substitutional bismuth impurity at the Σ5 (210)[001] symmetric tilt grain boundary in face-centered cubic aluminum, 0 K tensile test normal to the GB at fixed cross section, one Bi solute per 0.18 nm² of GB, bicrystal model with 32 sites, 4.0 Å smallest width and 15 Å GB spacing, elongation relative to the clean bicrystal, tension positive / DFT (r2SCAN) / σ_n at ε = 0% -7.2 GPa / σ_n at ε = 3% -2.9 GPa / σ_n at ε = 6% 0.8 GPa / σ_n at ε = 9% 3.2 GPa / σ_n at ε = 12% 4.3 GPa / σ_n at ε = 15% 3.4 GPa
Σ3 (111)[1-10] symmetric tilt grain boundary in bcc W, 0 K tensile test normal to the GB at fixed cross section, bicrystal model with 30 sites, 4.5 Å smallest width and 14 Å GB spacing, plane waves up to 520 eV, elongation relative to the clean bicrystal, tension positive / DFT (r2SCAN) / σ_n at ε = 18% 42.6 GPa / σ_n at ε = 21% 45.3 GPa / σ_n at ε = 22.5% 46.2 GPa / σ_n at ε = 23.25% 46.6 GPa
N at an interstitial site in the Σ3(111)[1-10] symmetric tilt grain boundary of bcc Mo, 0 K tensile test normal to the GB at fixed cross section, one N solute per 0.17 nm² of GB, bicrystal model with 30 sites, 4.5 Å smallest width and 14 Å GB spacing, elongation relative to the clean bicrystal, tension positive / RPBE / σ_n at ε = 0% -4.0 GPa / σ_n at ε = 3% 7.0 GPa / σ_n at ε = 6% 15.4 GPa / σ_n at ε = 9% 21.8 GPa / σ_n at ε = 12% 23.2 GPa / σ_n at ε = 15% 26.7 GPa
Sb substituting for Cu at the Σ5 (210)[001] symmetric tilt grain boundary in fcc Cu, one Sb atom per 0.14 nm² of boundary, pulled along its normal at 0 K with the lateral lattice held, 30-site bicrystal 3.6 Å across at its narrowest with boundaries 12 Å apart, strain counted from the clean bicrystal's length, tension positive / DFT (r2SCAN) / σ_n at ε = 18% 13.4 GPa / σ_n at ε = 18.75% 13.7 GPa
Σ3 (111)[1-10] symmetric tilt grain boundary in fcc Ir, 0 K tensile test normal to the GB at fixed cross section, bicrystal model with 12 sites, 2.7 Å smallest width and 13 Å GB spacing, plane waves up to 450 eV, elongation relative to the clean bicrystal, tension positive / RPBE / σ_n at ε = 0% 0.3 GPa / σ_n at ε = 3% 16.7 GPa / σ_n at ε = 6% 28.8 GPa / σ_n at ε = 9% 37.2 GPa / σ_n at ε = 12% 42.3 GPa